Calculated properties

DFT-r2SCAN gives a pair of substitutional vanadium (replacing copper) and interstitial oxygen atoms in Cu (copper) in Fm-3m (108-site cell, d_pair = 1.76 Å, 3 host neighbors in common, CN(O–Cu) = 3) a d_min(O-Cu) of 1.86 Å.